{"compound": "reaction Rh(Cp)* → Rh(cyclo[CCHCHCHCH])* + H* on Rh(111)", "method": "harmonic transition-state theory on rev-vdW-DF2", "remark": "this method missed its lab check on barriers; an adsorbate's ring lies on the surface, and has nearly left its metal", "log10 of the reverse reaction rate per site in s⁻¹ at unit coverages and 300 °C": 3.4}